Calculated properties

β-Si3N4, substitutional Ir on the Si site, spin-polarized, total moment 1 μB at charge state -4 and 0 μB at charge state -5 by hybrid DFT (HSE06) (remark: an unsure charge correction; such energies were too low in their lab check) → vertical optical ionization energy, electron to the conduction band, initial charge state -5 1.05 eV, E_em for hole capture at q = -5 (vertical, if radiative) 4.72 eV
m-HfO2, Sr-H pair (Sr(Hf)–H(i)), spin-polarized, total moment 1 μB at charge state 0 and 0 μB at charge state -1 by DD-r2SCAN (remark: one charge is never the lowest (negative U); the host also self-traps holes; such values missed their lab check) → vertical optical transition energy for hole ionization at q = 0 3.08 eV
monoclinic InGaZnO4 [P2/m, No. 10], substitutional P on the O site, ordered-cation cell, O site, neighbours 2 Ga + 2 Zn, d_avg = 2.03 Å, M = 0 μB (q = +1), M = 1 μB (q = 0), metastable at q = +1 by DD-r2SCAN (remark: one charge is never the lowest (negative U); such values missed their lab check) → vertical optical ionization energy, electron to the conduction band, initial charge state 0 2.93 eV, E_em for hole capture at q = 0 (vertical, if radiative) 1.16 eV